First-principles data

* Li2TlSbBr6 (R-3): r²SCAN+rVV10 mean Bader basin volume (Li) 3.9 Å³, mean Bader basin volume (Tl) 33.5 Å³, mean Bader basin volume (Sb) 20.1 Å³, mean Bader basin volume (Br) 38.3 Å³
* V12MoRu3 (P4/mmm): r2SCAN electrons per atom (filled shells, V 3d) 3.9, band centre from the Fermi level (filled shells, V 3d) -1.62 eV, electrons per atom (filled shells, Mo 4d) 5.5, band centre from the Fermi level (filled shells, Mo 4d) -2.27 eV, electrons per atom (filled shells, Ru 4d) 7.3, band centre from the Fermi level (filled shells, Ru 4d) -3.21 eV